* intermetallic SrCo<sub>2</sub>In<sub>9</sub> (No. 191), (11-21) surface, no spin: DFT (PBEsol) surface formation energy 0.81 J m-2
* Sm<sub>2</sub>PbTe (samarium lead telluride) (No. 141), (101) surface: r²SCAN+rVV10 surface formation energy 0.92 J m-2